tetragonal In3GaP2As2 (space group P-4m2, tetragonal), neutral As vacancy (site 3 of 3), 32-atom supercell, referenced to the pure elements
functional: MACE-MPA-0 (machine-learned potential)
formation enthalpy: 1.93 eV

CaAg2In (space group P63/mmc), (10-10) surface, 4.1 Å film
functional: r2SCAN
remark: doubtful
electron work function: 3.22 eV

tetragonal Ta3Nb4Mn (space group P4/mmm, tetragonal), (110) slab, 11.3 Å thick
functional: HISS
remark: doubtful: the cells may be in different spin or electronic states, so their differences needn't come from the stated change
density of states within about 0.2 eV of the Fermi energy: 0.890 states/eV per atom

monoclinic Pb3Sn3SeTe5 (space group P2/m, monoclinic), (110) slab, 11.6 Å thick
functional: LDA
IP: 4.64 eV

MgCdZn4O6 (space group C2/m), (100) surface, 19.5 Å film
functional: HLE16
EA: 4.43 eV

hexagonal Ru3Ir (space group P63/mmc, hexagonal)
functional: PBEsol
ΔHf: -0.05 eV atom⁻¹

CaScZnGa, (110)-oriented film, approximately 7 Å thick
functional: MS-PBEl
density of states within about 0.2 eV of the Fermi energy: 0.596 states/eV per atom

MgHf12Al3 (space group P4/mmm), neutral Hf vacancy (site 2 of 5), 32-atom cell, from the pure elements
functional: r2SCAN+SOC
remark: doubtful: it includes the strain energy of another functional's geometry
formation enthalpy: 2.08 eV

rhombohedral BaSrLa2CoTe2O12 (space group R3, rhombohedral)
functional: LDA+U
remark: doubtful: it includes the strain energy of another functional's geometry
mixing energy relative to Ba2La2CoTe2O12 and Sr2La2CoTe2O12 in the R-3 structure: 2.509 meV/atom

tetragonal MgCdS2 (space group P-4m2, tetragonal)
functional: TM
mean atomic volume: 23.7 A^3/atom

monoclinic BiSO3F (space group P21/m, monoclinic), (110) slab, 7.6 Å thick
functional: LDA
remark: doubtful: it includes the strain energy of another functional's geometry
E_surf: 0.43 J m-2

Ta6Mo2W3Co (space group Immm)
functional: WC
density of states within about 0.4 eV of the Fermi energy: 0.665 states/eV per atom

tetragonal ZrCoSi (space group P4/nmm, tetragonal)
functional: MACE-MPA-0 (machine-learned potential)
incompressibility: 172 GPa

monoclinic Hf2TiTe6 (space group C2/m, monoclinic), 2D sheet, 2-layer-thick film
functional: rVV10
density of states within about 0.2 eV of the Fermi energy: 0.345 states/eV per atom

ZrSHBr, 2D sheet
functional: HISS
remark: doubtful
EA: 4.30 eV

tetragonal Ba2ScO4 (space group I4/mmm, tetragonal), (001) slab, 19.8 Å thick
functional: HSE06
density of states within about 0.2 eV of the Fermi energy: 0.731 states/eV per atom

monoclinic TaSn2Se6 (space group C2/m, monoclinic), 2D sheet, 2-layer-thick film
functional: r2SCAN+D3(BJ)
cleaving energy: 0.32 J m-2

NbWTe4, 2D sheet
functional: PBEsol
calculated electronic band gap: 0.00 eV

monoclinic Sr6Au9Ag3Al10Cd2 (space group P2, monoclinic), close dopant pair
functional: PBEsol
density of states within about 0.4 eV of the Fermi energy: 0.475 states/eV per atom

L12 TaRh3 (space group Pm-3m), V substituting for Ta, 1 in 8
functional: r2SCAN
ΔE_sub: 1.02 eV

rhombohedral Hf2TaNbC4 (space group R-3m, rhombohedral), neutral Ta vacancy, 32-atom supercell, referenced to the pure elements
functional: SOGGA11
remark: doubtful: it includes the strain energy of another functional's geometry
formation enthalpy: 7.51 eV

Na2LiRhH6 (space group Fm-3m)
functional: DD-r2SCANH
calculated electronic band gap: 5.32 eV

perovskite YGaO3, (001) slab, 7.9 Å thick
functional: HSE06
nearest-neighbor distance averaged over all atoms: 2.002 Å
slab thickness between the outermost nuclei: 7.009 Å
shortest interatomic distance: 1.888 Å

monoclinic SrAl4O7 (space group C2/c, monoclinic), Sc dopant on an Al site (site 2 of 2), on 1 of 8 sublattice sites
functional: r2SCAN
ΔE_sub: -0.25 eV

orthorhombic Ti3Co2RuSi3 (space group Amm2, orthorhombic)
functional: PBEsol
mean atomic volume: 13.0 A^3/atom

trigonal CsNa5Bi2 (space group P3m1, trigonal)
functional: PBEsol
isotropic shear modulus μ (Hill approximation): 7.14 GPa
Young's modulus (Voigt–Reuss–Hill average): 18.01 GPa
elastic tensor component C11: 31.82 GPa
elastic tensor component C12: 11.82 GPa
elastic tensor component C13: 4.87 GPa
elastic tensor component C33: 15.87 GPa

Sc2Sb (space group P4/nmm), (101) surface, 7.3 Å film
functional: HSE06
remark: doubtful: it includes the strain energy of another functional's geometry
E_surf: 1.47 J m-2

hexagonal Al3PAs2 (space group P63mc, hexagonal), (10-10) slab, 3.4 Å thick
functional: r2SCAN+D3(BJ)
E_surf: 0.76 J m-2

orthorhombic PbGeSi3 (space group Imm2, orthorhombic)
functional: SOGGA
density of states within about 0.4 eV of the Fermi energy: 0.082 states/eV per atom

NbW3MoC5 (space group P3m1), neutral C vacancy (site 3 of 5), 40-atom cell
functional: HSE12s
density of states within about 0.4 eV of the Fermi energy: 0.231 states/eV per atom

A15 Nb3Pt, Lu dopant on a Pt site, on 1 of 8 sublattice sites
functional: PBEsol
ΔE_sub: 2.83 eV

orthorhombic MgCd2HgTe4 (space group Amm2, orthorhombic), Zn dopant on a Cd site, on 1 of 8 sublattice sites
functional: AM05
remark: doubtful: it includes the strain energy of another functional's geometry
ΔE_sub: 0.17 eV